At the DFT-r2SCAN level, Ir₃Mn (Pmmn, orthorhombic) shows an elastic constant (C11) of 474 GPa, an elastic constant (C12) of 176 GPa, an elastic constant (C13) of 184 GPa, an elastic constant (C22) of 481 GPa, an elastic constant (C23) of 164 GPa and an elastic constant (C33) of 512 GPa.
At the DFT-r2SCAN level, NpAcYO₆ (P3̄1c, trigonal) shows an energy of formation of -3.5 eV/atom.
According to DFT-r2SCAN, In₃GdS₆ (P2₁/m, monoclinic) has a net moment of 0.7 μB/atom.
At the r2SCAN+rVV10 level, C₄H₆ClLiN₂ (Pca2₁, orthorhombic) shows a distance to the next valence band of 0.00 eV.